{"formula": "SnBa₃O₄", "case": "2D form", "xc": "HSE06", "remark": "doubtful", "electron affinity [eV]": 2.47}
{"formula": "Hg₂MgS₂Se", "sg": "P3m1", "xc": "PBE", "volume [Å³ per atom]": 26.8}
{"formula": "V₂LaLiO₇", "sg": "I4̄m2", "case": "+3% uniaxial strain along [110]", "xc": "r2SCAN", "volume [Å³ per atom]": 11.8}
{"formula": "CrTiMoN3", "sg": "P3m1", "case": "on the lattice of CrTiZrN3", "xc": "LDA", "density of states within about 0.2 eV of the Fermi level [states/eV per atom]": 0.515, "spin polarisation near the Fermi level [%]": -7.83, "largest spin moment on one atom [μB]": 2.566}
{"formula": "MgCuH3F", "sg": "Amm2", "xc": "r2SCAN", "density of states within about 0.2 eV of the Fermi level [states/eV per atom]": 0.075}
{"formula": "MnRb₂S₂", "sg": "Ibam", "case": "on the lattice of Rb2MnSe2", "xc": "PBE", "net moment [μB per atom]": 1.00}
{"formula": "GeBi₂Sb₂I₂", "sg": "R3̄m", "case": "-2.4% biaxial strain in the (0001) plane", "xc": "rev-vdW-DF2", "strain normal to the (0001) plane [%]": 1.957}
{"formula": "MgP2TiS6", "case": "sheet", "xc": "r2SCAN", "remark": "not the ground state", "largest spin moment on one atom [μB]": 1.359}
{"formula": "chalcopyrite zinc germanium arsenide", "sg": "I4̄2d", "case": "+3% biaxial strain in the (001) plane", "xc": "HSE03", "calculated band gap [eV]": 0.52, "lab value": "unstrained ZnGeAs2 (I-42d): band gap = 1.15 eV"}
{"formula": "PbCaHf2O6", "sg": "P4/mmm", "case": "at 3 GPa", "xc": "LAK", "volume [Å³ per atom]": 13.8}
{"formula": "Na5Sb5P6H2", "sg": "Cm", "xc": "SCAN", "remark": "doubtful: it includes the strain energy of another functional's geometry", "energy of formation [eV per atom]": -0.10}
{"formula": "MoReAg₂O₆", "sg": "R3̄", "xc": "PBEsol+U", "density of states within about 0.2 eV of the Fermi level [states/eV per atom]": 0.285}